First-principles data

[a search for surface states (r2SCAN+rVV10)] In2 Ra1 Te4 (space group Cccm, #66): computed total extent of surface states into the band gap = 0.00 eV, computed intrusion of filled surface bands into the bulk gap = 0.00 eV, computed extent of unoccupied surface states into the band gap = 0.00 eV
[a search for surface states (r2SCAN+rVV10)] Mg6SbAsN2 (space group Pmma), face: (0 0 1), atoms: as cut: computed total extent of surface states into the band gap = 1.56 eV
[a search for surface states (r2SCAN)] Ba1 Cl2 Ga2 Ge2 Mg3 O10 (space group P-1, #2): computed total extent of surface states into the band gap = 0.08 eV, computed intrusion of filled surface bands into the bulk gap = 0.00 eV, computed extent of unoccupied surface states into the band gap = 0.08 eV
[a search for surface states (r2SCAN)] Ge(SO4)2 (space group P21/c), face: (0 1 1): computed total extent of surface states into the band gap = 1.73 eV, computed intrusion of filled surface bands into the bulk gap = 1.73 eV, computed extent of unoccupied surface states into the band gap = 0.00 eV